Computed values

## InSiTe3 (space group P-31m), Bi substituting for Si, 25% Bi
mTASK results
remark: doubtful
total spin moment m_s of the cell: 1 μB
maximum spin magnetic moment on a single atom: 0.216 μB

## BaH2Cu3V2O10 (space group C2/m), S substituting for O (site 1 of 4), 1 in 20
r²SCAN results
remark: not the ground state; doubtful: two programs disagree under PBEsol
total spin moment m_s of the cell: 6 μB
maximum spin magnetic moment on a single atom: 0.723 μB

## ordered Sc₀.₂₅In₀.₂₅Al₀.₅N (space group Pmm2), Zn substitutional on Al (site 1 of 2), 1 in every 8 substituted
PBEsol results
remark: doubtful
total spin moment m_s of the cell: 0.480 μB
maximum spin magnetic moment on a single atom: 0.068 μB

## MgMn2P2O8F2 (space group P-1), neutral O vacancy (site 4 of 4), 30-atom cell
LDA results
total spin moment m_s of the cell: 0.000 μB
maximum spin magnetic moment on a single atom: 4.069 μB

## La₄LuScO₉ (space group Cm), Cl substitutional on O (site 1 of 9), 1 in every 18 substituted
TASK results
total spin moment m_s of the cell: 1 μB
maximum spin magnetic moment on a single atom: 0.197 μB

## TiI₂O₇ (space group Cmc2₁), neutral native I interstitial, supercell size: 40 atoms
HSE06 results
remark: doubtful
total spin moment m_s of the cell: 0.000 μB
maximum spin magnetic moment on a single atom: 0.000 μB

## ordered Ba₀.₂₅Sr₀.₇₅ZrO₃ (space group Pm), neutral Sr-site vacancy (site 1 of 3), supercell size: 40 atoms
LDA results
remark: doubtful: the moment doesn't fit the electron count, so bands are partly filled on this k-mesh
total spin moment m_s of the cell: 1.627 μB
maximum spin magnetic moment on a single atom: 0.163 μB

## CaY₂Se₄ (space group P2/m), neutral native Ca interstitial, supercell size: 28 atoms
PBEsol results
remark: doubtful
total spin moment m_s of the cell: 0.286 μB
maximum spin magnetic moment on a single atom: 0.019 μB

## BeCd₄Se₅ (space group I-4), As substitutional on Se (next to 4 Cd), 1 in every 15 substituted
TASK results
total spin moment m_s of the cell: 0.999 μB
maximum spin magnetic moment on a single atom: 0.276 μB

## CaMn₂I₆ (space group P-31m), Te substitutional on I, 1 in every 18 substituted
vdW-DF-C09 results
total spin moment m_s of the cell: 29 μB
maximum spin magnetic moment on a single atom: 4.468 μB

## stannite-type Cu₂ZnSiTe₄, As substitutional on Zn, 1 in every 4 substituted
mBEEF results
remark: doubtful
total spin moment m_s of the cell: 0.111 μB
maximum spin magnetic moment on a single atom: 0.029 μB

## Na₂H₄AlO₄Cl (space group P4/nmm), neutral Na antisite on the Al site, supercell size: 48 atoms
PBEsol results
total spin moment m_s of the cell: 2 μB
maximum spin magnetic moment on a single atom: 0.181 μB

## Sr₂Sb (space group I4/mmm), Ga substitutional on Sb, 1 in every 10 substituted
SCAN results
total spin moment m_s of the cell: 2 μB
maximum spin magnetic moment on a single atom: 0.191 μB

## CaAgF4 (space group C2/c), neutral Ag vacancy, 24-atom cell
PBEsol+D3(BJ) results
total spin moment m_s of the cell: 1 μB
maximum spin magnetic moment on a single atom: 0.198 μB

## BaSe3 (space group Cmcm), As substituting for Se (5-fold site), 1 in 24
r²SCAN results
total spin moment m_s of the cell: 1 μB
maximum spin magnetic moment on a single atom: 0.304 μB

## Cs₂MgPb (space group Cmcm), neutral Pb-site vacancy, supercell size: 32 atoms
r²SCAN+rVV10 results
remark: doubtful: the moment doesn't fit the electron count, so bands are partly filled on this k-mesh
total spin moment m_s of the cell: 1.653 μB
maximum spin magnetic moment on a single atom: 0.090 μB

## Ta₂VO₆ (space group C2/m), S substitutional on O (next to 1 Ta), 1 in every 24 substituted
r²SCAN results
total spin moment m_s of the cell: 12 μB
maximum spin magnetic moment on a single atom: 2.403 μB

## full-Heusler Co₂FeSi, Ru substitutional on Co, 1 in every 16 substituted
HSEsol results
remark: doubtful
total spin moment m_s of the cell: 47 μB

## cubic MgO₂, Li substitutional on Mg, 1 in every 16 substituted
r²SCAN+D3(BJ)-ATM results
total spin moment m_s of the cell: 1 μB
maximum spin magnetic moment on a single atom: 0.070 μB

## vacancy-ordered double perovskite Cs₂PtI₆, neutral I-site vacancy, supercell size: 36 atoms
LDA results
remark: doubtful: the moment doesn't fit the electron count, so bands are partly filled on this k-mesh
total spin moment m_s of the cell: 0.723 μB
maximum spin magnetic moment on a single atom: 0.278 μB

## In8Te3Se4S (space group P3m1), neutral In vacancy (site 3 of 8), 48-atom cell
HSE06+D3(BJ) results
remark: doubtful
total spin moment m_s of the cell: 1 μB

## In₅AlAs₆ (space group Pm), neutral As-site vacancy (site 3 of 6), supercell size: 24 atoms
r²SCAN results
remark: doubtful
total spin moment m_s of the cell: 0.427 μB
maximum spin magnetic moment on a single atom: 0.049 μB

## Ti₂SnPtS₈ (space group P3m1), neutral S-site vacancy (site 1 of 8), supercell size: 36 atoms
r²SCAN+rVV10 results
total spin moment m_s of the cell: 1.975 μB
maximum spin magnetic moment on a single atom: 0.545 μB

## rhombohedral KNbO3 (space group R3m), Pb substituting for Nb, 1 in 7
r²SCAN results
total spin moment m_s of the cell: 1 μB
maximum spin magnetic moment on a single atom: 0.089 μB